Computed values

Mg₆AgSn [P4/mmm] by HSE (remark: without LO-TO splitting) → highest zone-center phonon 264 cm-1